Simulation summary

At the GGA-PBEsol level, the (111) surface plane of IrSi2 (space group Fm-3m) (film 16.4 angstroms in thickness) shows a γ_surf of 1.2 J/m^2.
According to MACE-MPA-0 (machine-learned potential), the (110) surface plane of fcc cesium (film 16.1 angstroms in thickness) has a γ_surf of 0.0 J/m^2.
At the GGA-PBE level, the (100) surface plane of LaFePtSi2 (space group I-4m2) (film 8.2 angstroms in thickness) (remark: doubtful) shows a γ_surf of 1.5 J/m^2.
At the GGA-PBE level, the (001) surface plane of α-iron (film 14.2 angstroms in thickness) shows a γ_surf of 2.5 J/m^2. Experiment gives Fe (Im-3m) a mean surface energy of 2 J/m².
According to PET-OMat-S (machine-learned potential), the (100) surface plane of AlSc4N5 (space group I4/m) (film 13.9 angstroms in thickness) has a γ_surf of 1.6 J/m^2.
According to MACE-MPA-0 (machine-learned potential), the (001) surface plane of ZrTa2C3 (space group I4/mmm) (film 13.5 angstroms in thickness) has a γ_surf of 2.1 J/m^2.
According to PET-OMat-S (machine-learned potential), the (110) surface plane of cristobalite-like germanium diselenide (space group I-42d) (film 8.2 angstroms in thickness) has a γ_surf of 0.4 J/m^2.
According to GGA-PBEsol, the (11-20) surface plane of PtCoO2 (space group R-3m) (film 5.6 angstroms in thickness) has a γ_surf of 1.9 J/m^2.
According to r²SCAN, the (100) surface plane of TiVGe2Si2 (space group C2) (film 6.2 angstroms in thickness) (remark: doubtful: it includes the strain energy of another functional's geometry) has a γ_surf of 1.7 J/m^2.
At the LDA level, the (100) surface plane of MnP-type nickel monosilicide (film 5.2 angstroms in thickness) (remark: doubtful: it includes the strain energy of another functional's geometry) shows a γ_surf of 2.6 J/m^2.
At the MACE-MPA-0 (machine-learned potential) level, the (100) surface of Pb3Se2Te (space group Immm) (8.9 Å film) shows a γ_surf of 0.2 J/m^2.
According to GGA-PBEsol, the (010) surface plane of WMo (space group Cmmm) (film 11.1 angstroms in thickness) has a γ_surf of 3.3 J/m^2.
According to GGA-PBE, the (11-20) surface plane of MgNiO2 (space group R-3m) (film 6.0 angstroms in thickness) has a γ_surf of 1.8 J/m^2.
At the GGA-PBE level, the (11-20) surface of La2NiSi3 (space group P-6m2) (8.1 Å film) (remark: doubtful: it includes the strain energy of another functional's geometry) shows a γ_surf of 1.1 J/m^2.
At the PET-MAD-S 1.6 (machine-learned potential) level, the (001) surface of monoclinic HfO2 (space group P21/c) (13.2 Å film) shows a γ_surf of 1.7 J/m^2.
According to GGA-PBEsol, the (11-20) surface plane of Ni2AuAlSb2 (space group R3m) (film 4.2 angstroms in thickness) has a γ_surf of 1.0 J/m^2.
At the GGA-PBE level, the (001) surface of Pd2GeSi (space group P21) (10.7 Å film) (remark: doubtful: the cells may differ in a second way, such as a distortion that only some of them made, so their differences needn't come from the stated change) shows a γ_surf of 0.6 J/m^2.
At the LDA+SOC level, the (001) surface of rock-salt SnTe (space group Fm-3m) (6.3 Å film) (remark: doubtful: it includes the strain energy of another functional's geometry) shows a γ_surf of 0.3 J/m^2.
At the r²SCAN level, the (11-20) surface plane of MgHg2STe2 (space group P3m1) (film 8.9 angstroms in thickness) shows a γ_surf of 0.2 J/m^2.
According to GGA-PBEsol, the (100) surface plane of In2BAlN4 (space group I-4) (film 6.8 angstroms in thickness) has a γ_surf of 2.3 J/m^2.
At the SevenNet-l3i5 (machine-learned potential) level, the (11-20) surface plane of Li4AgCuSb2 (space group R3m) (film 4.6 angstroms in thickness) shows a γ_surf of 0.4 J/m^2.
According to WC, the (110) surface plane of half-Heusler TaFeSb (film 10.4 angstroms in thickness) (remark: doubtful: it includes the strain energy of another functional's geometry) has a γ_surf of 2.3 J/m^2.
At the PET-OMat-S (machine-learned potential) level, the (100) surface of Mo2CoS4 (space group C2/m) (5.5 Å film) shows a γ_surf of 2.3 J/m^2.
According to r²SCAN, the (001) surface of PdNi (space group C2/m) (17.3 Å film) (remark: doubtful: it includes the strain energy of another functional's geometry) has a γ_surf of 1.8 J/m^2.
At the RPBE level, the (001) surface plane of titanium orthosilicate (space group P21) (film 4.8 angstroms in thickness) (remark: doubtful: it includes the strain energy of another functional's geometry) shows a γ_surf of 1.2 J/m^2.
According to GGA-PBE, the (100) surface of GeSiO4 (space group P-421m) (4.3 Å film) (remark: doubtful: it includes the strain energy of another functional's geometry) has a γ_surf of 0.8 J/m^2.
At the GGA-PBE level, the (100) surface plane of HfSi4C5 (space group I-4) (film 10.6 angstroms in thickness) (remark: doubtful: it includes the strain energy of another functional's geometry) shows a γ_surf of 3.4 J/m^2.
At the vdW-DF-C09 level, the (100) surface of Ti2Mo2CN (space group I-4m2) (6.3 Å film) (remark: doubtful: it includes the strain energy of another functional's geometry) shows a γ_surf of 2.5 J/m^2.
At the GGA-PBE level, the (010) surface of SiO2 (space group Pna21) (7.0 Å film) (remark: doubtful: it includes the strain energy of another functional's geometry) shows a γ_surf of 1.9 J/m^2. In the lab, SiO2 (amorphous) shows a mean surface energy of 0.26 J/m² (siloxane (Si-O-Si) surface).
At the LDA level, the (11-20) surface plane of Zn2SeTe (space group P3m1) (film 10.3 angstroms in thickness) (remark: doubtful: it includes the strain energy of another functional's geometry) shows a γ_surf of 0.4 J/m^2.
According to GGA-PBEsol, the (111) surface plane of lead(II) fluoride (space group Fm-3m) (film 13.6 angstroms in thickness) has a γ_surf of 0.2 J/m^2.
At the MACE-MPA-0+D3(BJ) (machine-learned potential) level, the (11-20) surface plane of Al3AsSb2 (space group P3m1) (film 6.4 angstroms in thickness) shows a γ_surf of 0.7 J/m^2.